We ran GW (G0W0@r2SCAN) on Hg2BeTe3 [Cmc21] and found that its calculated band-gap energy is 1.35 eV.
We ran HSE06 on triclinic C$_{14}$H$_{14}$CuN$_2$O$_6$ [P-1] and found that its calculated band-gap energy is 3.86 eV.